Computed values

r²SCAN+SOC gives Rh1 Sb1 Ta6 [P-4m2, #115] (2/2 superlattice) a density of states within about 0.4 eV of the Fermi energy of 0.681 states/eV per atom.
AM05 predicts that Sc2AuCd [P4/mmm] has a density of states within about 0.4 eV of the Fermi energy of 0.929 states/eV per atom.
HSE06 hybrid DFT gives Al1 Ga1 Ge4 Ni4 Si2 [P1, #1] (1/1 superlattice) a density of states within about 0.4 eV of the Fermi energy of 0.187 states/eV per atom.
DFT (PBEsol) predicts that Ir2 Pt2 W1 [P4/m, #83] (1/1 superlattice) has a density of states within about 0.4 eV of the Fermi energy of 0.980 states/eV per atom.
DFT (PBEsol) predicts that Co1 Fe3 Pt2 [P2/m, #10] has a density of states within about 0.4 eV of the Fermi energy of 0.772 states/eV per atom, a spin polarisation of the electronic states near the Fermi level of -29.92 % and a maximum local spin moment of 2.780 μB.
DFT (PBEsol) predicts that Rh1 Y1 [P6$_{3}$/mmc, #194] has a density of states within about 0.4 eV of the Fermi energy of 0.424 states/eV per atom.
DFT (PBEsol) gives NdGa2Sb [P4/mmm] a density of states within about 0.4 eV of the Fermi energy of 1.702 states/eV per atom, a spin polarisation of the electronic states near the Fermi level of 72.94 % and a maximum local spin moment of 3.026 μB.
DFT-LDA gives Co1 Ti4 [I4/m, #87] a density of states within about 0.4 eV of the Fermi energy of 1.370 states/eV per atom.